DFT results

- pristine Mo(110), triisobutylaluminium adsorbed, 1.54 nm² cell: r2SCAN+rVV10 change in the surface-normal dipole moment per cell on adsorption, positive if its positive end is on the vacuum side 0.79 e Å, adsorption-induced change in work function, ΔW -0.96 eV, zero-point correction to the adsorption energy, ΔE_ZPE -0.11 eV, harmonic adsorption entropy at 250 °C and 1 bar -244 J/(mol K)
- TiN(111) capped by 1 ML O in the next-layer N positions, with one in three O bearing H, (cyclopentadienyl)tris(dimethylamido)hafnium adsorbed, 0.93 nm² cell: r2SCAN+rVV10 (remark: crowded by its periodic images) change in the surface-normal dipole moment per cell on adsorption, positive if its positive end is on the vacuum side 0.34 e Å, adsorption-induced change in work function, ΔW -0.66 eV, zero-point correction to the adsorption energy, ΔE_ZPE 0.05 eV, harmonic adsorption entropy at 250 °C and 1 bar -258 J/(mol K)